Simulation summary

Task: estimate the r2SCAN-D4//ωB97X-D3(BJ) result for the gas-phase ion-pair formation e⁻ + InH2F → InHF⁺ + H⁻ + e⁻ (remark: not checked against measurements).
Answer: thermochemical threshold at 0 K 9.91 eV

Task: estimate the B2GP-PLYP-D3(BJ)//ωB97X-D3(BJ) result for the CuBr⁻ + Br dissociation channel of electron attachment to an isolated CuBr2 molecule (remark: not checked against measurements; the double hybrid and the other functionals disagree).
Answer: thermochemical threshold at 0 K -0.05 eV

Task: estimate the r2SCAN-D4//ωB97X-D3(BJ) result for ion-pair production in the gas phase (e + SnFI2 → SnFI⁺ + I⁻ + e) (remark: not checked against measurements).
Answer: thermochemical threshold at 0 K 7.22 eV

Q: What does B2GP-PLYP-D3(BJ)//ωB97X-D3(BJ) give for the gas-phase dissociative electron attachment e⁻ + RuCpEt(CO)2 → RuEt(CO)2 + Cp⁻ (remark: not checked against measurements)?
A: The thermochemical threshold at 0 K is 2.30 eV.

Task: estimate the B2GP-PLYP-D3(BJ)//ωB97X-D3(BJ) result for the gas-phase dissociative ionization e⁻ + ZnH(iPr) → Zn(iPr)⁺ + H + 2 e⁻ (remark: not checked against measurements).
Answer: thermochemical threshold at 0 K 9.84 eV

Q: What does PBE0-D3(BJ)//ωB97X-D3(BJ) give for the gas-phase ion-pair formation e⁻ + SiF(NHMe) → Si(NHMe)⁺ + F⁻ + e⁻ (remark: not checked against measurements)?
A: The thermochemical threshold at 0 K is 9.64 eV.

Task: estimate the r2SCAN-D4//ωB97X-D3(BJ) result for the gas-phase dipolar dissociation e⁻ + Pt(CO)3(PH3) → Pt(CO)2(PH3)⁻ + CO⁺ + e⁻ (remark: not checked against measurements).
Answer: thermochemical threshold at 0 K 13.75 eV

Task: estimate the PBE0-D3(BJ)//ωB97X-D3(BJ) result for the gas-phase dissociative electron attachment e⁻ + Ti(NH2)(NMe2) → Ti(NMe2)⁻ + NH2 (remark: not checked against measurements; a structure keeps a stray imaginary mode).
Answer: thermochemical threshold at 0 K 3.40 eV

Task: estimate the B2GP-PLYP-D3(BJ)//ωB97X-D3(BJ) result for the formation of the loosely bound complex AlCl2(OH2)⁻ and a free Cl atom by DEA to AlCl3(OH2) in the gas phase (remark: not checked against measurements).
Answer: thermochemical threshold at 0 K 3.31 eV

Q: What does ωB97M-V//ωB97X-D3(BJ) give for the gas-phase dissociative ionization e⁻ + PO(OMe) → P(OMe)⁺ + O + 2 e⁻ (remark: not checked against measurements)?
A: The thermochemical threshold at 0 K is 15.03 eV.

Task: estimate the B2GP-PLYP-D3(BJ)//ωB97X-D3(BJ) result for the gas-phase ion-pair formation e⁻ + Ni(CO)2(CNMe) → Ni(CO)2⁺ + CNMe⁻ (as loosely held pieces) + e⁻ (CNMe: methyl isocyanide) (remark: not checked against measurements; the double hybrid and the other functionals disagree).
Answer: thermochemical threshold at 0 K 11.10 eV

Q: What does B2GP-PLYP-D3(BJ)//ωB97X-D3(BJ) give for dissociative electron attachment to gas-phase BH3(THF) yielding H and BH2(THF)⁻ as a loosely bound ion–neutral complex (thf: tetrahydrofuran) (remark: not checked against measurements; a ground state's spin is unsure)?
A: The thermochemical threshold at 0 K is 4.81 eV.

Task: estimate the CCSD(T)//ωB97X-D3(BJ) result for the SnHI2⁻ + H dissociation channel of electron attachment to an isolated SnH2I2 molecule (remark: not checked against measurements).
Answer: thermochemical threshold at 0 K -0.44 eV

Task: estimate the ωB97M-V//ωB97X-D3(BJ) result for the gas-phase dissociative electron attachment e⁻ + SnHEt3 → SnEt3 + H⁻ (remark: not checked against measurements).
Answer: thermochemical threshold at 0 K 2.45 eV

Q: What does r2SCAN-D4//ωB97X-D3(BJ) give for e + TeHF → H + TeF+ + 2e (dissociative ionization, gas phase) (remark: not checked against measurements)?
A: The thermochemical threshold at 0 K is 11.69 eV.

Q: What does ωB97M-V//ωB97X-D3(BJ) give for the gas-phase dissociative ionization e⁻ + AlCl(NMe2) → AlCl + NMe2⁺ + 2 e⁻ (remark: not checked against measurements; unsure, as CCSD(T) disagrees; a ground state's spin is unsure; the ion is taken intact, though it has a lower isomer)?
A: The thermochemical threshold at 0 K is 10.51 eV.